Compound, Symmetry, System, Method, Remark, Result, lab value
Ti4RhPd, P4/mmm, -, mBEEF, -, E_form -0.6 eV/atom, -
Ti₄TaV₃Mn₂, Amm2, +1% uniaxial strain along [100], DFT-LDA, -, electronic density of states near the Fermi level (within about 0.2 eV) 1.454 states/eV per atom, -
LaCoH₆, R-3m, -, DFT (PBEsol), without LO-TO splitting, ω_max(Γ) 1925 cm⁻¹, -
SnMg₃O₄, P-4m2, -, DFT (r2SCAN), without LO-TO splitting, ω_max(Γ) 623 cm⁻¹, -
wurtzite beryllium oxide, P6₃mc, +5.4% shear strain between [0001] and [1-100], DFT (PBEsol), -, wavenumber of the lowest-lying optical phonon at the Brillouin zone centre (negative if imaginary) 321.4 cm⁻¹; directionally averaged lattice thermal conductivity κL at room temperature 339.1 W/(m·K); κph(300 K) perpendicular to the c axis 344.3 W/(m·K); c-axis lattice thermal conductivity at room temperature 328.9 W/(m·K); isotropic average of the lattice thermal conductivity tensor at room temperature in the absence of isotopic disorder 346.0 W/(m·K), "unstrained BeO (P63mc): thermal conductivity 2.2 W/(cm K), or 220 W/(m K) (ceramic, 99.5% BeO), thermal conductivity 209 W/(m K) (311 K); unstrained BeO (bromellite, P63mc): thermal conductivity 370 W/(m K) (in the basal plane)"
In3GaP3As, Cm, -1.2% biaxial strain in the (001) plane, hybrid DFT (HSE06), -, largest In–ligand distance in the first coordination shell 2.604 Å; out-of-plane strain normal to (001) 1.005 %, -
ZnBiI, Cmcm, -0.8% uniaxial strain along [001], rVV10, without LO-TO splitting, ω_max(Γ) 175 cm⁻¹, -
Ge₂Si, P3m1, "-2.25% biaxial strain in the (0001) plane, other dimensions held", HSEsol, -, calculated energy gap 0.8 eV, -
B2 ruthenium aluminide, -, -, DFT (r2SCAN), -, electron-phonon coupling constant λ 0.383; electron mean free path λ (300 K) 8.834 nm, -
ScAsO4, Cmmm, -, DSH, -, calculated energy gap 4.0 eV, -
Zr₃ScAg₄, I4mm, -, DFT (PBEsol), -, cell volume per atom 19 Å^3/atom, -
K2NaAs, F-43m, -, DFT (r2SCAN), -, cell volume per atom 29 Å^3/atom, -
NbZrTi₂N₄, Pmm2, -, hybrid DFT (HSE06), doubtful: it includes the strain energy of another functional's geometry, E_form -1.6 eV/atom, -
MgCd₂S₂Se, Imm2, -, hybrid DFT (HSE06), -, lattice constant a 4.174 Å; b lattice parameter 4.185 Å; lattice constant c 17.64 Å; density ρ 4.227 g cm⁻³; mean distance to the closest neighbouring atom 2.527 Å; min. Cd–1NN distance 2.549 Å, -
BaHgGa2Al, I-4m2, on the lattice of BaZnGa2Al, DFT (r2SCAN), -, wavenumber of the lowest-lying optical phonon at the Brillouin zone centre (negative if imaginary) 58.99 cm⁻¹, -
AlIn₃NP₃, Cm, -, DFT (r2SCAN), doubtful: the gap is so narrow that the bands may be crossed or inverted, calculated energy gap 0.1 eV, -
Hg2MgSSe2, P3m1, -, DFT (PBEsol), -, Voigt–Reuss–Hill shear modulus 14.19 GPa; Young's modulus (Voigt–Reuss–Hill average) 39.02 GPa; elastic tensor component C11 72.49 GPa; elastic tensor component C12 45.83 GPa; elastic tensor component C13 38.20 GPa; elastic tensor component C33 79.54 GPa, -
NbNi₃Al₄, Pm, -, hybrid DFT (HSE06), -, cell volume per atom 13 Å^3/atom, -
MgCd₂F₆, P-31m, on the lattice of MgZn2F6, DFT (PBEsol), -, static dielectric constant ε0 9, -
SrAuAs, P-6m2, -, AM05, -, E_form -0.9 eV/atom, -
AlSnTe3, P-31m, +2% biaxial strain in the (0001) plane, rVV10, -, energy relative to the unstrained structure 7.352 meV per atom; average in-plane stress (tensile positive) 1.703 GPa, -
Ti₂W, C2/m, -, EAM (force field), without LO-TO splitting, ω_max(Γ) 317 cm⁻¹, -
Ca₂Pd₂Mg, Immm, -, vdW-DF-cx, doubtful: it includes the strain energy of another functional's geometry, E_form -0.6 eV/atom, -
Ta₂CrRu, Fm-3m, -, LAK, -, E_form -0.3 eV/atom, -